* InAl3P2As2 in Amm2, neutral Al vacancy (site 1 of 2), 32-atom cell, from the pure elements: r2SCAN meta-GGA defect formation enthalpy ΔH$_f$ 3.96 eV